Computed values

Ba2Sn2Se3Te3 (P-6m2), pressure: 2 GPa by PET-OMAD-S (machine-learned potential) => cell volume per atom 29.9 Å^3/atom
InGaAl2O6 (R3) by PBE+D3(BJ) => B0 195 GPa